Calculated properties

Within r2SCAN, Ni3P (I-4) is found to have a computed bandgap of 0.00 eV. Experimentally, it has a band gap of 0 eV (a metal, no gap).
The (011) surface of CaCu2Al5 (Immm) (ending in half a plane of Ca over Al) was studied in r2SCAN, where its surface relaxation Δz of the outer Ca atoms (relative to the slab center, outward positive) equals -0.29 angstrom.
Li on Cd's site in Cd4Te3Se (R3m) (site 3a at 0 0 0, in the growth that favours it most) was studied in r2SCAN+rVV10 with HSE06 band edges, where its formation energy E_f of the defect with charge 0 for a Fermi level at the top of the valence band equals 0.82 eV and its formation energy E_f of the defect with charge -1 for a Fermi level at the top of the valence band equals 0.89 eV.
a Ti3Ni4Sb4(001) slab (I-42m, No. 121) (outermost layer half a plane of Ni, subsurface TiSb2, from the bulk band edges) was studied in r2SCAN, where its conduction band minimum below the vacuum level equals 3.93 eV.